formula; space group; theory; computed band gap [eV]
pyrite-type SiN2; -; GW (G₀W₀@r2SCAN); 7.1
double perovskite Ba2ScNbO6; Fm-3m; LDA (VWN); 2.7